PW6B95-D3(BJ)//ωB97X-D3(BJ) gives the gas-phase oxidative addition MoCp2 + SiH2Cl2 → Mo(SiH2Cl)Cp2Cl (remark: the same calculation in ωB97M-V missed its lab check on activation energies; spin-contaminated) a ΔH‡(298 K) relative to separated reactants on the singlet surface of 15.4 kJ/mol. rev-vdW-DF2 on r²SCAN+rVV10 geometries predicts that individual Y atom on a free-standing 1H-WS₂ membrane with a single-atom W vacancy (remark: the same calculation in r2SCAN+rVV10 missed its lab check) has an E_ads at the most favorable site, referenced to the isolated atom, positive for binding of 9.87 eV, a penetration transition-state energy vs. free atom of -6.28 eV, an energy of the lowest-energy site referenced to the adatom on the pristine sheet of -7.94 eV and an energy at the through-sheet saddle point with respect to an adatom on the defect-free sheet of -4.35 eV. ωB97X-D3(BJ) gives gaseous SnCl3(OSiMe3)⁻ (doublet, anion of: trichloro(trimethylsiloxo)tin) a zero-point energy of 3.222 eV. HSE06 on r²SCAN geometries gives an In atom (bonded to 5 O; 3.51 Å from the defect) at interstitial H (charge -1; as H on metal; nearest metals In at 1.8 Å, In at 1.9 Å, Ga at 2.8 Å, Ga at 3.2 Å and In at 3.5 Å) in amorphous indium-gallium oxide (3:1 In:Ga) (remark: such values missed their lab check, which had only other elements; a learned potential made the glass; usually not the lowest form at this charge) a C_Q(¹¹⁵In) of -309 MHz.